DFT (r2SCAN) gives orthorhombic InPd$_{9}$La$_{2}$ [Cmmm, orthorhombic] a distance between the nearest palladium and indium atoms of 2.67 Å, a shortest Pd–Pd distance of 2.67 Å and a distance between the nearest lanthanum and palladium atoms of 3.07 Å.